Ti₃VN₄ (space group Pm3̄m) / DFT (r2SCAN) / Im ε_inter at ħω = 3 eV 3.5 / Im ε_inter at ħω = 5 eV 7.6
NbSn₂ (space group Fddd) / DFT (r2SCAN) / Im ε_inter at ħω = 3 eV 19 / Im ε_inter at ħω = 5 eV 15
Ca₂AlSi (space group P2₁/m) / DFT (r2SCAN) / Im ε_inter at ħω = 0.5 eV 4.5 / Im ε_inter at ħω = 0.75 eV 5.3 / Im ε_inter at ħω = 1 eV 9.8 / Im ε_inter at ħω = 1.25 eV 11 / Im ε_inter at ħω = 1.5 eV 16 / Im ε_inter at ħω = 2 eV 16
Ti₅Au₂Si₂ (space group Cmce) / DFT (r2SCAN) / Im ε_inter at ħω = 0.5 eV 89 / Im ε_inter at ħω = 0.75 eV 51 / Im ε_inter at ħω = 1 eV 42 / Im ε_inter at ħω = 1.25 eV 34 / Im ε_inter at ħω = 1.5 eV 28 / Im ε_inter at ħω = 2 eV 17
Y₄ZnN₃ (space group P6₃/mmc) / DFT (r2SCAN) / Im ε_inter at ħω = 3 eV 6.4 / Im ε_inter at ħω = 5 eV 4.4
Ba₂Pd₂Sn (space group Fdd2) / DFT (r2SCAN) / Im ε_inter at ħω = 3 eV 9.2 / Im ε_inter at ħω = 5 eV 5.1
AgAu₂Sn₂ (space group Immm) / DFT (r2SCAN) / Im ε_inter at ħω = 3 eV 6.4 / Im ε_inter at ħω = 5 eV 3.4
CaPtZn₂Si (space group Imm2) / DFT (r2SCAN) / Im ε_inter at ħω = 0.5 eV 64 / Im ε_inter at ħω = 0.75 eV 46 / Im ε_inter at ħω = 1 eV 26 / Im ε_inter at ħω = 1.25 eV 21 / Im ε_inter at ħω = 1.5 eV 15 / Im ε_inter at ħω = 2 eV 11
CaAgO₂ (space group C2/m) / DFT (r2SCAN) / Im ε_inter at ħω = 3 eV 2.5 / Im ε_inter at ħω = 5 eV 2.5
Ca₂Zn₃GaAl₄ (space group P4̄m2) / DFT (r2SCAN) / Im ε_inter at ħω = 3 eV 23 / Im ε_inter at ħω = 5 eV 5.1
ordered Mg₀.₅Zn₀.₅Hf₂ (space group P4/mmm) / DFT (r2SCAN) / Im ε_inter at ħω = 3 eV 19 / Im ε_inter at ħω = 5 eV 6.4
Y₃Pt₇Au₂ (space group R3̄m) / DFT (r2SCAN) / Im ε_inter at ħω = 0.5 eV 80 / Im ε_inter at ħω = 0.75 eV 58 / Im ε_inter at ħω = 1 eV 44 / Im ε_inter at ħω = 1.25 eV 43 / Im ε_inter at ħω = 1.5 eV 33 / Im ε_inter at ħω = 2 eV 22
La₃Ir₂Si₄ (space group C2/m) / DFT (r2SCAN) / Im ε_inter at ħω = 0.5 eV 55 / Im ε_inter at ħω = 0.75 eV 33 / Im ε_inter at ħω = 1 eV 25 / Im ε_inter at ħω = 1.25 eV 21 / Im ε_inter at ħω = 1.5 eV 18 / Im ε_inter at ħω = 2 eV 12
ZrTiCS (space group P3̄m1) / DFT (r2SCAN) / Im ε_inter at ħω = 0.5 eV 61 / Im ε_inter at ħω = 0.75 eV 47 / Im ε_inter at ħω = 1 eV 36 / Im ε_inter at ħω = 1.25 eV 28 / Im ε_inter at ħω = 1.5 eV 16 / Im ε_inter at ħω = 2 eV 13
Ba₂Sn₂Bi (space group Cmmm) / r2SCAN+rVV10 / Im ε_inter at ħω = 0.5 eV 23 / Im ε_inter at ħω = 0.75 eV 16 / Im ε_inter at ħω = 1 eV 16 / Im ε_inter at ħω = 1.25 eV 17 / Im ε_inter at ħω = 1.5 eV 15 / Im ε_inter at ħω = 2 eV 16
Pd₂AuZn₆ (space group P6̄2m) / DFT (r2SCAN) / Im ε_inter at ħω = 0.5 eV 89 / Im ε_inter at ħω = 0.75 eV 65 / Im ε_inter at ħω = 1 eV 30 / Im ε_inter at ħω = 1.25 eV 30 / Im ε_inter at ħω = 1.5 eV 21 / Im ε_inter at ħω = 2 eV 6.9
SrLaAu₄ (space group Immm) / DFT (r2SCAN) / Im ε_inter at ħω = 3 eV 5.2 / Im ε_inter at ħω = 5 eV 5.1
MgPtCu₄ (space group F4̄3m) / DFT (r2SCAN) / Im ε_inter at ħω = 0.5 eV 84 / Im ε_inter at ħω = 0.75 eV 53 / Im ε_inter at ħω = 1 eV 30 / Im ε_inter at ħω = 1.25 eV 24 / Im ε_inter at ħω = 1.5 eV 23 / Im ε_inter at ħω = 2 eV 22
LaAgAl₅ (space group P4/mmm) / DFT (r2SCAN) / Im ε_inter at ħω = 3 eV 15 / Im ε_inter at ħω = 5 eV 6.7
MgPdPtAu (space group Pmmm) / DFT (r2SCAN) / Im ε_inter at ħω = 0.5 eV 31 / Im ε_inter at ħω = 0.75 eV 24 / Im ε_inter at ħω = 1 eV 18 / Im ε_inter at ħω = 1.25 eV 20 / Im ε_inter at ħω = 1.5 eV 22 / Im ε_inter at ħω = 2 eV 24
Ti₄ZnGe₇ (space group I4̄m2) / DFT (r2SCAN) / Im ε_inter at ħω = 0.5 eV 47 / Im ε_inter at ħω = 0.75 eV 32 / Im ε_inter at ħω = 1 eV 36 / Im ε_inter at ħω = 1.25 eV 33 / Im ε_inter at ħω = 1.5 eV 29 / Im ε_inter at ħω = 2 eV 27
Zr3RhAu2Zn3 (space group P-62m) / DFT (r2SCAN) / Im ε_inter at ħω = 3 eV 16 / Im ε_inter at ħω = 5 eV 8.2
Mg₆AuIn₂ (space group P6̄2m) / DFT (r2SCAN) / Im ε_inter at ħω = 0.5 eV 78 / Im ε_inter at ħω = 0.75 eV 60 / Im ε_inter at ħω = 1 eV 48 / Im ε_inter at ħω = 1.25 eV 39 / Im ε_inter at ħω = 1.5 eV 49 / Im ε_inter at ħω = 2 eV 24
SrCoSn3 (space group I4mm) / DFT (r2SCAN) / Im ε_inter at ħω = 3 eV 16 / Im ε_inter at ħω = 5 eV 6.8
Hf₂ZrTaN (space group P4/mmm) / DFT (r2SCAN) / Im ε_inter at ħω = 3 eV 14 / Im ε_inter at ħω = 5 eV 7.0
MnNi₃Ge₂ (space group P6₃/mmc) / DFT (r2SCAN) / Im ε_inter at ħω = 0.5 eV 49 / Im ε_inter at ħω = 0.75 eV 28 / Im ε_inter at ħω = 1 eV 31 / Im ε_inter at ħω = 1.25 eV 36 / Im ε_inter at ħω = 1.5 eV 24 / Im ε_inter at ħω = 2 eV 17
TiNbS4 (space group C2/m) / r2SCAN+rVV10 / Im ε_inter at ħω = 0.5 eV 3.6 / Im ε_inter at ħω = 0.75 eV 7.4 / Im ε_inter at ħω = 1 eV 7.5 / Im ε_inter at ħω = 1.25 eV 9.3 / Im ε_inter at ħω = 1.5 eV 11 / Im ε_inter at ħω = 2 eV 11
MnAu₄ (space group Immm) / DFT (r2SCAN) / Im ε_inter at ħω = 3 eV 12 / Im ε_inter at ħω = 5 eV 5.3
La₂NiPdSb₂ (space group P6̄m2) / DFT (r2SCAN) / Im ε_inter at ħω = 3 eV 11 / Im ε_inter at ħω = 5 eV 10
La₈NiRh₂C (space group P2/m) / DFT (r2SCAN) / Im ε_inter at ħω = 0.5 eV 57 / Im ε_inter at ħω = 0.75 eV 41 / Im ε_inter at ħω = 1 eV 37 / Im ε_inter at ħω = 1.25 eV 28 / Im ε_inter at ħω = 1.5 eV 22 / Im ε_inter at ħω = 2 eV 16
HfGaGe (space group Cmcm) / DFT (r2SCAN) / Im ε_inter at ħω = 3 eV 21 / Im ε_inter at ħω = 5 eV 13
ZrTcSb (space group I4/mmm) / DFT (r2SCAN) / Im ε_inter at ħω = 0.5 eV 39 / Im ε_inter at ħω = 0.75 eV 26 / Im ε_inter at ħω = 1 eV 17 / Im ε_inter at ħω = 1.25 eV 12 / Im ε_inter at ħω = 1.5 eV 11 / Im ε_inter at ħω = 2 eV 18